Compound; Space group; Functional; First-step mass loss due to Se release [%]
InAlSe2; I4/mcm; r2SCAN+rVV10; 52.7
YInSe2; R-3m; r2SCAN+rVV10; 10.9
BiAl4Se5; P1; r2SCAN+rVV10; 55.5
CsInSe2; I4/mcm; r2SCAN+rVV10; 9.7
BaCaSe2; R-3m; r2SCAN+rVV10; 23.5
K3PaSe4; Cmcm; r2SCAN+rVV10; 5.9